Computed values

1. tetragonal Rb3Au2I (No. 139): r2SCAN shifted to the HSE06 gap long-wavelength refractive index 1.94, high-frequency dielectric constant ε∞ 3.76, refractive index at a wavelength of 589 nm 2.07, long-wavelength birefringence 0.009, birefringence at 589 nm 0.025, Vd 8.2
2. monoclinic ordered Mg0.5Cd0.5Se (No. 8): r2SCAN+rVV10 shifted to the HSE06 gap long-wavelength refractive index 2.27, high-frequency dielectric constant ε∞ 5.14, refractive index at a wavelength of 589 nm 2.42, long-wavelength birefringence 0.007, birefringence at 589 nm 0.015, lowest photon energy with direct absorption coefficient α_dir ≥ 1 μm⁻¹ 2.54 eV
3. rhombohedral MgZrN2 (No. 166): r2SCAN shifted to the HSE06 gap long-wavelength refractive index 2.67, high-frequency dielectric constant ε∞ 7.11, refractive index at a wavelength of 589 nm 2.86, long-wavelength birefringence 0.209, birefringence at 589 nm 0.244, lowest photon energy with direct absorption coefficient α_dir ≥ 1 μm⁻¹ 3.18 eV
4. triclinic C12H11ClN4O4 (No. 2): r2SCAN+rVV10 shifted to the HSE06 gap long-wavelength refractive index 1.80, high-frequency dielectric constant ε∞ 3.25, refractive index at a wavelength of 589 nm 1.87, long-wavelength birefringence 0.445, birefringence at 589 nm 0.517, Vd 16
5. tetragonal K4OsO4 (No. 87): r2SCAN shifted to the HSE06 gap long-wavelength refractive index 1.88, high-frequency dielectric constant ε∞ 3.55, refractive index at a wavelength of 589 nm 1.96, long-wavelength birefringence 0.179, birefringence at 589 nm 0.203, lowest photon energy with direct absorption coefficient α_dir ≥ 1 μm⁻¹ 2.33 eV
6. monoclinic Sn5(BF4)F9 (No. 14): r2SCAN+rVV10 shifted to the HSE06 gap long-wavelength refractive index 1.74, high-frequency dielectric constant ε∞ 3.04, refractive index at a wavelength of 589 nm 1.79, long-wavelength birefringence 0.012, birefringence at 589 nm 0.016, Vd 26
7. rhombohedral SrBi2PdO6 (No. 146): r2SCAN shifted to the HSE06 gap long-wavelength refractive index 2.54, high-frequency dielectric constant ε∞ 6.44, refractive index at a wavelength of 589 nm 2.83, long-wavelength birefringence 0.098, birefringence at 589 nm 0.175, lowest photon energy with direct absorption coefficient α_dir ≥ 1 μm⁻¹ 2.30 eV
8. BaCaHfSnO6 (F-43m): r2SCAN shifted to the HSE06 gap long-wavelength refractive index 1.96, high-frequency dielectric constant ε∞ 3.83, refractive index at a wavelength of 589 nm 1.99, Vd 42, lowest photon energy with direct absorption coefficient α_dir ≥ 1 μm⁻¹ 6.08 eV, computed optical absorption onset relative to Eg 0.53 eV